Calculated properties

α-cristobalite SiO2(101) with a single-silanol density of 4.9 nm⁻², reaction Zr-O-H* + Ti(OMe)4 → Zr-O-Ti(OMe)3* + MeOH (next cycle's ligand exchange; following O-H* + ZrCl4 → O-ZrCl3* + HCl and then O-ZrCl3* + H2O → O-ZrCl2(OH)* + HCl and then O-ZrCl2(OH)* + H2O → O-ZrCl(OH)2* + HCl and then O-ZrCl(OH)2* + H2O → O-Zr(OH)3* + HCl; the grafted Zr is bonded to one O and one OH of the surface), calculated in a cell of 1.63 square nanometers by r2SCAN+rVV10 (remark: not checked against measurements) -> reactant adsorption energy (negative if bound) -2.17 eV, E(separated products) − E(separated reactants) -0.84 eV, reaction energy at the best site found, after byproduct desorption and relative to the separated reactants -0.89 eV, net energy change for adsorption plus surface reaction, starting from separated reactants and excluding product desorption -2.11 eV, ΔE_des (gaseous product) 1.27 eV
single Sb adatom at a close-packed step of Ir(100) by RPBE (remark: the same calculation in r2SCAN+rVV10 missed its lab check on barriers) -> diffusion barrier for hops on the terrace above the step 0.969 eV, energy barrier for hops parallel to the step, at its lower edge 0.589 eV, descent saddle-point energy for the hop mechanism, relative to the upper-edge adsorption site 1.165 eV, Schwoebel barrier for hopping over the step edge (descent saddle less terrace saddle) 0.169 eV
m-HfO2, F_O-In_Hf, charge -1, spin 1/2, on the O site with 3 Hf at a mean 2.08 Å, about C1 symmetry, nucleus: O with 2 Hf at 1.97 to 2.06 Å and 1 In at 2.16 Å, 2.16 Å from the atom with the most spin by DD-PBE0 on HSE06 geometries (remark: this charge is never the stable one) -> isotropic ¹⁷O HFCC -84.1 MHz, ¹⁷O dipolar hyperfine coupling T (A∥ = a_iso + 2T) -6.23 MHz, C_Q(¹⁷O) -1.50 MHz, Voronoi atomic spin population ρ 0.053 electrons